Simulation summary

At the r2SCAN+rVV10 level, 1L-arsenene supported on titanium(0001) (remark: the sheet didn't stay whole) shows a work per unit area to rigidly separate the interface of 4.39 J m-2, an interfacial separation d_int of 1.92 angstrom, a contact work function of 4.57 eV and a shift of the vacuum level caused by the 2D overlayer of -0.119 eV. At the r2SCAN+rVV10 with HSE06 band edges level, a β-PbF2(111)/hexagonal beryllium oxide (11-20) stack shows an E_v(PbF2) - E_v(BeO) of 0.0641 eV and an E_c(PbF2) - E_c(BeO) of -4.10 eV.